R-3m CaCN2(01-12) on F-43m CdTe(110) was studied in r2SCAN+rVV10 with HSE06 band edges, where its VBO (CaCN2 relative to CdTe) equals -0.71 eV and its CBO (CaCN2 relative to CdTe) equals 2.85 eV.
Within r2SCAN+rVV10 with HSE06 band edges, P-31m CaSb2O6(11-20) on Pnma Ca2Sn(100) is found to have a VBO (CaSb2O6 relative to Ca2Sn) of -3.76 eV and a CBO (CaSb2O6 relative to Ca2Sn) of 0.67 eV.
Ba3MgNb2O9(0001) on a ScAlN2(100) [wurtzite (11-20)] substrate was studied in r2SCAN+rVV10 with HSE06 band edges, where its VBO (Ba3MgNb2O9 relative to ScAlN2) equals -1.11 eV and its CBO (Ba3MgNb2O9 relative to ScAlN2) equals -1.06 eV.
Within r2SCAN+rVV10 with HSE06 band edges, Sr2PdO3(001) on a PbTi3O7(100) substrate is found to have a VBO (Sr2PdO3 relative to PbTi3O7) of 1.39 eV and a CBO (Sr2PdO3 relative to PbTi3O7) of 0.13 eV.